{"compound": "gas-phase reaction Hf(CH3)2Cp2 + cyclo[OSiH2OSiH2OSiH2OSiH2] → Hf(OSiH2OSiH2OSiH2OSiH2CH3)(CH3)Cp2", "system": "second reactant: a molecular model of a siloxane ring of four Si; surface modeled: silica", "method": "PBE0-D3(BJ)//ωB97X-D3(BJ)", "remark": "not checked against measurements", "ΔH‡(298 K) relative to separated reactants on the singlet surface [kJ/mol]": 64.6}
{"compound": "gas-phase reaction Si(CH3)3(OCH3) + cyclo[OSiH2OSiH2] → Si(CH3)3(OSiH2OSiH2OCH3)", "system": "second reactant: a molecular model of a siloxane ring of two Si; surface modeled: silica", "method": "PW6B95-D3(BJ)//ωB97X-D3(BJ)", "remark": "not checked against measurements", "ΔH‡(298 K) relative to separated reactants on the singlet surface [kJ/mol]": 19.4}
{"compound": "gas-phase ligand exchange SiH3N(CH3)2 + AlH(CH3)2 → SiH4 + Al(N(CH3)2)(CH3)2", "method": "CCSD(T)//ωB97X-D3(BJ)", "remark": "not checked against measurements", "ΔH‡(298 K) relative to separated reactants on the singlet surface [kJ/mol]": -46.5}
{"compound": "gas-phase reaction SiCl(CH3)3 + SiH(OSiH3)3 → Si(CH3)3(Si(OSiH3)3) + HCl", "system": "second reactant: a molecular model of a hydride; surface modeled: silica", "method": "PW6B95-D3(BJ)//ωB97X-D3(BJ)", "remark": "not checked against measurements", "ΔH‡(298 K) relative to separated reactants on the singlet surface [kJ/mol]": 220.8}